DFT results

Crystal; Space group; System; experiment; Theory; Remark; Result
Pb3Mg2Nb4O18; P21, No. 4; -; -; r²SCAN; -; formation enthalpy -2.3 eV/atom
Yb3AsN; Pnma, No. 62; -; -; r²SCAN; -; bulk modulus B 74 GPa
Y5Te6; R-3m, No. 166; no spin; -; r2SCAN+rVV10; -; formation enthalpy -1.6 eV/atom
NiAl2Te4; R-3m, No. 166; -; -; r2SCAN+rVV10; -; bulk modulus B 31 GPa
Li2Ca9Sn3O4; Cmmm, No. 65; -; -; r2SCAN+rVV10; -; "ρ 3.53 g/cc; formation energy with respect to competing phases 69 meV atom⁻¹; crystal binding energy relative to isolated atoms 4.32 eV/atom; total density of states (TDOS) at EF 0.04 per eV per atom"
Co2TaAl; P63/mmc; -; Co2TaAl (L2_1, Fm-3m): saturation moment per atom = 0.375 μB; r²SCAN; -; total magnetic moment per atom 0.0 μ_B/atom
AsTeSe; C2/m, No. 12; H interstitial; -; the study of a defect (r2SCAN+rVV10, against HSE06's band edges); -; defect formation enthalpy at mid-gap EF under the growth conditions most favourable to the defect 1.08 eV
Re8OsSiAs20(1 0 0); C2/m, No. 12; -; -; RPBE; -; E_ads(H) from RPBE 0.11 eV
Cs3BiSe4; P21/c; -; -; r2SCAN+rVV10; -; "ρ 4.98 g/cc; formation energy with respect to competing phases 33 meV atom⁻¹; crystal binding energy relative to isolated atoms 2.98 eV/atom"
Au2In3; P63/mmc, No. 194; -; -; r²SCAN; -; "ρ 10.58 g/cc; formation energy with respect to competing phases 2 meV atom⁻¹; crystal binding energy relative to isolated atoms 3.09 eV/atom; total density of states (TDOS) at EF 0.36 per eV per atom"
Si3C3H; R-3m; -; -; r2SCAN+rVV10; -; theoretical energy gap 1.5 eV
Ti3Pt; Pm-3n; (210) surface; -; r²SCAN; -; specific surface energy 2.2 J/m^2
Ni4IrCu9Ga2; Cmmm; -; -; HSE; -; theoretical energy gap 0.0 eV
TiW2N4; P-3m1; -; -; r²SCAN; -; "ρ 10.19 g/cc; formation energy with respect to competing phases 342 meV atom⁻¹; crystal binding energy relative to isolated atoms 6.30 eV/atom; total density of states (TDOS) at EF 0.32 per eV per atom"
Fe2Si; P-3m1, No. 164; -; Fe2Si (phase not stated): formation enthalpy = -77.9 kJ/mol, or -0.269 eV/atom; r²SCAN; -; formation enthalpy -0.2 eV/atom
CrSi2-type HfSn2(10-10); -; -; -; r²SCAN; -; specific surface energy 1.2 J/m^2
AgSbTeO6; P-31c, No. 163; -; -; r²SCAN; -; formation enthalpy -1.1 eV/atom
La5Ge3; P63/mcm, No. 193; -; -; r²SCAN; the magnetic order is undecided; total magnetic moment per atom 0.2 μ_B/atom
Y3Ni2Sn3; Cmcm; -; -; r²SCAN; -; total magnetic moment per atom 0.0 μ_B/atom
CsNaCuTaTe2Se2; Ama2, No. 40; -; -; HSE; -; "theoretical smallest direct gap 2.26 eV; theoretical electronic band gap Eg with SOC included 2.23 eV"
LiLa2S3; P-3m1, No. 164; -; -; r²SCAN; -; volume per atom 24 Å³ per atom
Sb4TeSe5; Cm, No. 8; -; -; G0W0 with spin-orbit coupling; -; theoretical energy gap 0.7 eV
TiW2O6; Pbcn; -; -; r²SCAN; -; volume per atom 11 Å³ per atom
zinc-blende BP(1 1 0); -; -; -; band alignment in G0W0 (on r2SCAN's bands); -; "G0W0 ionization potential 6.46 eV; EA (G0W0, most stable surface) 4.32 eV"